{"compound": "monoclinic CsAg₃Te₃ (201)", "space_group": "C2/m", "method": "r2SCAN", "surface energy γ [J/m2]": 0.22}
{"compound": "hexagonal Ba₃Fe₂WO₉", "space_group": "P6₃mc", "method": "PBEsol+DMFT at 600 K with no U on the anions", "photon energy at α = 5 × 10⁴ cm⁻¹ for an insulator in DMFT [eV]": 3.3, "optical absorption coefficient α at λ = 633 nm (DMFT) [per μm]": 2.4, "R(633 nm) from DMFT [%]": 17, "calculated paramagnetic bandgap Eg in the dynamical mean-field theory optics calculation [eV]": 1.5, "fraction of incident solar energy absorbed by the 200 nm insulating layer in DMFT [%]": 24}
{"compound": "delafossite silver gallium oxide (011̄2)", "space_group": "R3̄m", "method": "r2SCAN", "surface energy γ [J/m2]": 0.82}
{"compound": "hexagonal Laves phase MgCo₂ (112̄0)", "method": "r2SCAN", "surface energy γ [J/m2]": 1.72}
{"compound": "trigonal Ba₂CaO₃", "space_group": "P3̄m1", "method": "Meep, on r²SCAN with the gap of HSE06", "metalens zone efficiency at 365 nm [%]": 58.1}
{"compound": "Cr4GeS8", "space_group": "F-43m", "method": "r2SCAN", "formation enthalpy [eV atom⁻¹]": -0.89}
{"compound": "Cu2CdGeTeSe3", "space_group": "Cm", "method": "r2SCAN", "compression modulus [GPa]": 60}
{"compound": "baddeleyite-type scandium oxyfluoride", "method": "r2SCAN", "formation enthalpy [eV atom⁻¹]": -4.09}
{"compound": "tetragonal Hf₅In", "space_group": "P4/mmm", "method": "r2SCAN", "average volume per atom [Å3/atom]": 21.9}
{"compound": "hexagonal DyAuIn (101̄1)", "space_group": "P6̄2m", "method": "r2SCAN", "surface energy γ [J/m2]": 1.20}
{"compound": "tetragonal Mo₅As₄", "space_group": "I4/m", "method": "r2SCAN", "theoretical density [g/cm3]": 8.49, "ΔE vs. competing phases [meV/atom]": -74, "cohesive energy Ec [eV atom⁻¹]": 4.72, "DOS at EF [per eV per atom]": 0.41}
{"compound": "Cu4AgSn", "space_group": "F-43m", "system": "(210) surface", "method": "r2SCAN", "surface energy γ [J/m2]": 1.29}